Simulation summary

With r²SCAN-D4/SMD//B3LYP-D4 with 12 explicit outer waters, we obtain for the aqueous half-reaction [MoCl2(OH)3(H2O)]⁻ + H⁺ + e⁻ ⇌ [MoCl2(OH)2(H2O)2]⁻ (remark: the method's mean absolute error on like measurements is 0.30 V) a standard reduction potential on the SHE scale of -0.28 V.

Calculations on the aqueous half-reaction [SnF2(OH)3(H2O)]⁻ + 2 H⁺ + 2 e⁻ ⇌ [SnF2(OH)]⁻ + 3 H2O with ωB97M-V/SMD//B3LYP-D4 with 12 explicit outer waters (remark: the method's mean absolute error on like measurements is 0.19 V) yield a standard reduction potential on the SHE scale of 0.12 V.

Calculations on the aqueous half-reaction [RuF3(OH)2(H2O)]⁻ + e⁻ ⇌ [RuF3(OH)2(H2O)]²⁻ with r²SCAN-D4/SMD//B3LYP-D4 with 12 explicit outer waters (remark: the method's mean absolute error on like measurements is 0.30 V) yield a standard reduction potential on the SHE scale of -0.20 V.

With ωB97M-V/SMD//B3LYP-D4 with no outer waters, we obtain for the aqueous half-reaction [TeOF5]⁻ + 2 H⁺ + 2 e⁻ ⇌ [TeF5]⁻ + H2O (remark: this method missed its lab check; the method's mean absolute error on like measurements is 0.49 V) a standard reduction potential on the SHE scale of 1.37 V.

With r²SCAN-D4/SMD//B3LYP-D4 with 12 explicit outer waters, we obtain for the aqueous half-reaction [MoOF2(OH)(H2O)2] + e⁻ ⇌ [MoF2(OH)3(H2O)]⁻ (remark: the method's mean absolute error on like measurements is 0.30 V) a standard reduction potential on the SHE scale of -0.75 V.

Calculations on the aqueous half-reaction [Ce(HO2)(H2O)7]³⁺ + e⁻ ⇌ [Ce(HO2)(H2O)6]²⁺ + H2O (ligand, in any protonation state: peroxide) with r²SCAN-D4/SMD//B3LYP-D4 with 12 explicit outer waters (remark: the method's mean absolute error on like measurements is 0.30 V; Ce's f orbital was held fixed, which can move it by several kJ/mol) yield a standard reduction potential on the SHE scale of 0.56 V.

With r²SCAN-D4/SMD//B3LYP-D4 with no outer waters and a literature proton hydration energy, we obtain for the aqueous half-reaction [CuO(H2O)4]⁺ + e⁻ ⇌ [Cu(OH)2(H2O)3] (remark: the same calculation in ωB97M-V/SMD missed its lab check; the method's mean absolute error on like measurements is 0.26 V) a standard reduction potential on the SHE scale of 1.70 V.

Calculations on the aqueous [AuCl2(H2O)2]⁺/[AuCl2]⁻ redox couple (2 e⁻, 2 H2O released on reduction) with r²SCAN-D4/SMD//B3LYP-D4 with 12 explicit outer waters (remark: the method's mean absolute error on like measurements is 0.30 V) yield a standard reduction potential on the SHE scale of 1.16 V.

Calculations on the aqueous half-reaction [Sn(OH)4(H2O)2] + 2 H⁺ + 2 e⁻ ⇌ [Sn(OH)2(H2O)] + 3 H2O with ωB97M-V/SMD//B3LYP-D4 with 12 explicit outer waters (remark: the method's mean absolute error on like measurements is 0.19 V) yield a standard reduction potential on the SHE scale of 0.05 V.

With r²SCAN-D4/SMD//B3LYP-D4 with no outer waters and a literature proton hydration energy, we obtain for the aqueous half-reaction [CeF3(H2O)5]⁺ + e⁻ ⇌ [CeF3(H2O)3] + 2 H2O (remark: the same calculation in ωB97M-V/SMD missed its lab check; the method's mean absolute error on like measurements is 0.26 V; Ce's f orbital was held fixed, which can move it by several kJ/mol) a standard reduction potential on the SHE scale of 0.09 V.

Calculations on the aqueous half-reaction [MoO2(OH)(H2O)3]⁺ + H⁺ + e⁻ ⇌ [MoO(OH)2(H2O)3]⁺ with PBE0-D3(BJ)/SMD//B3LYP-D4 with 12 explicit outer waters (remark: the method's mean absolute error on like measurements is 0.19 V) yield a standard reduction potential on the SHE scale of 0.20 V.

Calculations on the aqueous half-reaction [Co(C6H5N3)(H2O)5]³⁺ + e⁻ ⇌ [Co(C6H5N3)(H2O)5]²⁺ (ligand, in any protonation state: benzotriazole) with ωB97M-V/SMD//B3LYP-D4 with 12 explicit outer waters (remark: the method's mean absolute error on like measurements is 0.19 V) yield a standard reduction potential on the SHE scale of 1.77 V.

Calculations on the aqueous half-reaction [Cu(C2H4N4)(H2O)5]²⁺ + e⁻ ⇌ [Cu(C2H4N4)(H2O)2]⁺ + 3 H2O (ligand, in any protonation state: 3-amino-1,2,4-triazole) with PBE0-D3(BJ)/SMD//B3LYP-D4 with no outer waters and a literature proton hydration energy (remark: the same calculation in ωB97M-V/SMD missed its lab check; the method's mean absolute error on like measurements is 0.38 V) yield a standard reduction potential on the SHE scale of 0.66 V.

Calculations on the aqueous half-reaction [Fe(C3H2O4)(H2O)4]⁺ + e⁻ ⇌ [Fe(C3H2O4)(H2O)4] (ligand, in any protonation state: malonate) with ωB97M-V/C-PCM//B3LYP-D4 with no outer waters and a literature proton hydration energy (remark: the same calculation in ωB97M-V/SMD missed its lab check) yield a standard reduction potential on the SHE scale of 1.19 V.

Calculations on the aqueous half-reaction [Pt(OH)2(H2O)4]²⁺ + 2 H⁺ + 2 e⁻ ⇌ [Pt(H2O)4]²⁺ + 2 H2O with DLPNO-CCSD(T)/CBS//B3LYP-D4 plus ωB97M-V/SMD solvation with no outer waters (remark: the same calculation in ωB97M-V/SMD missed its lab check; the method's mean absolute error on like measurements is 0.29 V) yield a standard reduction potential on the SHE scale of 1.23 V.

With PBE0-D3(BJ)/SMD//B3LYP-D4 with 12 explicit outer waters, we obtain for the aqueous half-reaction [MoF(OH)3(H2O)2] + H⁺ + e⁻ ⇌ [MoF(OH)2(H2O)3] (remark: the method's mean absolute error on like measurements is 0.19 V) a standard reduction potential on the SHE scale of 0.00 V.

Calculations on the aqueous half-reaction [CrO2F3]⁻ + H2O + 3 H⁺ + 3 e⁻ ⇌ [CrF3(OH)(H2O)2]⁻ with PBE0-D3(BJ)/SMD//B3LYP-D4 with no outer waters (remark: the same calculation in ωB97M-V/SMD missed its lab check; the method's mean absolute error on like measurements is 0.38 V) yield a standard reduction potential on the SHE scale of 1.52 V.

With ωB97M-V/SMD//B3LYP-D4 with no outer waters and a literature proton hydration energy, we obtain for the aqueous half-reaction [MoO2F3(H2O)]⁻ + e⁻ ⇌ [MoOF3(OH)2]²⁻ (remark: this method missed its lab check; the method's mean absolute error on like measurements is 0.49 V) a standard reduction potential on the SHE scale of -0.25 V.

With ωB97M-V/C-PCM//B3LYP-D4 with no outer waters and a literature proton hydration energy, we obtain for the aqueous half-reaction [Fe(C2H5NO2)(OH)(H2O)4]²⁺ + e⁻ ⇌ [Fe(C2H4NO2)(H2O)4]⁺ + H2O (ligand, in any protonation state: glycinate) (remark: the same calculation in ωB97M-V/SMD missed its lab check) a standard reduction potential on the SHE scale of 1.40 V.

Calculations on the aqueous half-reaction [Fe(NH3)6]³⁺ + e⁻ ⇌ [Fe(NH3)6]²⁺ with ωB97M-V/SMD//B3LYP-D4 with no outer waters and a literature proton hydration energy (remark: this method missed its lab check; the method's mean absolute error on like measurements is 0.49 V) yield a standard reduction potential on the SHE scale of 0.97 V.

Calculations on the aqueous half-reaction [MoOF4(OH)]²⁻ + H⁺ + e⁻ ⇌ [MoF4(OH)2]²⁻ with ωB97M-V/SMD//B3LYP-D4 with no outer waters (remark: this method missed its lab check; the method's mean absolute error on like measurements is 0.49 V) yield a standard reduction potential on the SHE scale of -0.21 V.

With ωB97M-V/C-PCM//B3LYP-D4 with no outer waters, we obtain for the aqueous half-reaction [Sn(HPO4)(OH)4(H2O)]²⁻ + 2 H⁺ + 2 e⁻ ⇌ [Sn(HPO4)(OH)2]²⁻ + 3 H2O (ligand, in any protonation state: phosphate) (remark: the same calculation in ωB97M-V/SMD missed its lab check) a standard reduction potential on the SHE scale of 0.12 V.

With ωB97M-V/SMD//B3LYP-D4 with 12 explicit outer waters, we obtain for the aqueous half-reaction [Sn(C6H4O2)(OH)2(H2O)2] + 2 H⁺ + 2 e⁻ ⇌ [Sn(C6H4O2)(H2O)2] + 2 H2O (ligand, in any protonation state: catecholate) (remark: the method's mean absolute error on like measurements is 0.19 V) a standard reduction potential on the SHE scale of 0.09 V.

With r²SCAN-D4/SMD//B3LYP-D4 with 12 explicit outer waters, we obtain for the aqueous half-reaction [MoOCl2(H2O)3] + e⁻ ⇌ [MoCl2(OH)2(H2O)2]⁻ (remark: the method's mean absolute error on like measurements is 0.30 V) a standard reduction potential on the SHE scale of -0.24 V.

Calculations on the aqueous half-reaction [Cu(SO3)(H2O)3] + e⁻ ⇌ [Cu(SO3)(H2O)]⁻ + 2 H2O (ligand, in any protonation state: sulfite) with LC-ωPBE-D3(BJ)/SMD//B3LYP-D4 with no outer waters and a literature proton hydration energy (remark: the same calculation in ωB97M-V/SMD missed its lab check; the method's mean absolute error on like measurements is 0.44 V) yield a standard reduction potential on the SHE scale of 0.46 V.

With r²SCAN-D4/SMD//B3LYP-D4 with 12 explicit outer waters, we obtain for the aqueous half-reaction [MoOF(OH)4]²⁻ + H⁺ + e⁻ ⇌ [MoF(OH)5]²⁻ (remark: the method's mean absolute error on like measurements is 0.30 V) a standard reduction potential on the SHE scale of -0.63 V.

Calculations on the aqueous half-reaction [Mn(NH3)3(H2O)3]³⁺ + e⁻ ⇌ [Mn(NH3)3(H2O)3]²⁺ with PBE0-D3(BJ)/SMD//B3LYP-D4 with no outer waters and a literature proton hydration energy (remark: the same calculation in ωB97M-V/SMD missed its lab check; the method's mean absolute error on like measurements is 0.38 V) yield a standard reduction potential on the SHE scale of 1.30 V.

Calculations on the aqueous half-reaction [Sn(C2O4)(OH)2(H2O)2] + 2 e⁻ ⇌ [Sn(C2O4)(OH)2]²⁻ + 2 H2O (ligand, in any protonation state: oxalate) with ωB97M-V/C-PCM//B3LYP-D4 with no outer waters and a literature proton hydration energy (remark: the same calculation in ωB97M-V/SMD missed its lab check) yield a standard reduction potential on the SHE scale of -0.08 V.

Calculations on the aqueous half-reaction [RuF(OH)(H2O)4]²⁺ + H⁺ + e⁻ ⇌ [RuF(H2O)5]²⁺ with ωB97M-V/C-PCM//B3LYP-D4 with no outer waters (remark: the same calculation in ωB97M-V/SMD missed its lab check) yield a standard reduction potential on the SHE scale of 1.87 V.

With ωB97M-V/C-PCM//B3LYP-D4 with no outer waters and a literature proton hydration energy, we obtain for the aqueous half-reaction [Fe(OH)(H2O)5]²⁺ + e⁻ ⇌ [Fe(OH)(H2O)5]⁺ (remark: the same calculation in ωB97M-V/SMD missed its lab check) a standard reduction potential on the SHE scale of 1.29 V.

Calculations on the aqueous half-reaction [RuO2(H2O)4]²⁺ + 2 H⁺ + 2 e⁻ ⇌ [RuO(H2O)5]²⁺ with ωB97M-V/C-PCM//B3LYP-D4 with no outer waters (remark: the same calculation in ωB97M-V/SMD missed its lab check) yield a standard reduction potential on the SHE scale of 1.76 V.

Calculations on the aqueous half-reaction [MoOF4(H2O)]⁻ + H⁺ + e⁻ ⇌ [MoF4(OH)(H2O)]⁻ with LC-ωPBE-D3(BJ)/SMD//B3LYP-D4 with no outer waters (remark: the same calculation in ωB97M-V/SMD missed its lab check; the method's mean absolute error on like measurements is 0.44 V) yield a standard reduction potential on the SHE scale of -0.27 V.